First-principles data

mBEEF run on AgFe2SbTe4 (space group Aem2), +2.4% biaxial strain in the (001) plane finished: density of electronic states g(E) within roughly 0.4 eV on either side of the Fermi level = 0.523 states/eV per atom, spin polarisation of the electronic states near the Fermi level = -2.09 %, maximum local spin moment = 3.019 μB
OFR2 run on Sr₂Mg₂SiSn (space group P2₁/m, monoclinic), in the unit cell of Sr₂Mg₂SiGe finished: density of electronic states g(E) within roughly 0.4 eV on either side of the Fermi level = 0.164 states/eV per atom
PBEsol run on ZrNi₈ (space group I4/mmm, tetragonal), without spin polarization finished: density of electronic states g(E) within roughly 0.4 eV on either side of the Fermi level = 1.616 states/eV per atom, ΔE relative to the ferromagnetic (FM) start = 3.40 meV per Ni atom
PBEsol run on Au7Ag2In2 (space group C2/m), +1% uniaxial strain along [001] finished: density of electronic states g(E) within roughly 0.4 eV on either side of the Fermi level = 0.307 states/eV per atom